Q: What does r2SCAN meta-GGA give for carbon incorporated on the nitrogen sublattice (C$_{N}$) in beta-trisilicon tetranitride (2c (threefold axis) N site, charge +1, C relaxed off-site)?
A: The on-site force constant of C along the softest direction is 12.2 eV/Å², the middle eigenvalue of the on-site force-constant matrix of C is 29.7 eV/Å² and the on-site force constant of C along the stiffest direction is 29.7 eV/Å².